DFT results

According to RPBE on rescaled r2SCAN geometries (VASP), Cu_Ru at the (111) intrinsic stacking fault in Ru (Fm3̄m, #225) (remark: not checked against measurements) has a segregation energy at the site closest to the fault plane (negative = bound) of 0.303 eV and an E_seg at the most stable site near the fault, negative for binding of -0.063 eV.

According to RPBE on rescaled rev-vdW-DF2 geometries, substitutional Mg at the Si site 0.6 Å below the Co/Si-terminated CoSi(100) surface (remark: the same calculation in rev-vdW-DF2 missed its lab check on pure metals) has a segregation energy relative to the equivalent site 4.4 Å below the surface (negative if this site is favored) of -0.39 eV.

At the r2SCAN (VASP) level, an interstitial lithium atom at a (0001) fault with stacking sequence (4,1) in SiC (P6₃mc, #186) (4H polytype, Zhdanov symbol read towards the Si-terminated face, charge state q = +1) (remark: not checked against measurements; uncertain by about 0.005 eV from the potential step across the fault) shows an energy of segregation from the guest's lower-energy side of the polar fault to its preferred site within or next to the fault (negative when bound) of 0.011 eV.

According to PBEsol on r2SCAN geometries, Cu_Rh at the (111) intrinsic stacking fault in Rh (Fm3̄m, #225) (remark: not checked against measurements) has a segregation energy at the site closest to the fault plane (negative = bound) of -0.136 eV.

According to DFT (r2SCAN), substitutional Zr on the Cu site at the maximum of the generalized stacking fault energy (GSFE) curve for 1/2[11̄0] slip on the (110) plane in Cu (Fm3̄m, #225) (remark: not checked against measurements; the reference site may not be converged) has a segregation energy at the site closest to the fault plane (negative = bound) of -0.351 eV.